DFT results

formula	symmetry	system	method	remark	result
4H-SiC	P63mc	W on C's site, 4H polytype, hexagonal (h) C site, neutral, W relaxed off the site, like an interstitial beside a vacancy	DFT (PBEsol)	from a small supercell, whose images affect the defect strongly	d(W–Si) for the nearest Si atom among the neighbours of W and of its original site 2.23 Å; longitudinal spring constant between tungsten and its nearest silicon atom among the neighbors of its relaxed and initial positions 21.2 eV/Å²; W–Si distance for the 2nd to 3rd nearest Si atoms among the neighbors of W and of its initial site 2.24 Å; W–Si stretching force constant for the 2nd to 3rd nearest Si atoms among the neighbors of W and of its initial site 18.0 eV/Å²; distance r(W–C) to the 2 nearest C atoms adjacent to W or to its site before relaxation 2.33 Å; W–C bond-stretching force constant k (2 closest C among the neighbours of W and of its original site) 6.7 eV/Å²
c-silicon	-	W<sub>Si</sub>, charge-neutral, N↑ − N↓ = 2	DFT (r2SCAN)	-	d_W–Si (4 nearest Si) 2.44 Å; longitudinal force constant Φ<sub>L</sub>(W–Si) for the 4 Si atoms nearest to W 10.3 eV/Å²